| Formula | Case | Functional | Remark | Energy of the lowest split conduction-band-edge level in the doped crystal relative to the undoped edge [eV] | Unfolding weight of the lowest-energy CBM sublevel [%] | ΔE of the second-lowest split CBM level (doped minus undoped) [eV] | Spectral weight of the second-lowest level of the split conduction band edge [%] |
|---|---|---|---|---|---|---|---|
| 2H-MoSe2 (P63/mmc) with Ti on 4.17% of the Mo sites (6.7×10²⁰ cm⁻³) | bulk layered crystal, periodic array of neutral dopants, at the undoped r2SCAN+rVV10 lattice, no spin-orbit coupling | r2SCAN on r2SCAN+rVV10 geometries | not checked against measurements | 0.008 | 46 | 0.081 | 46 |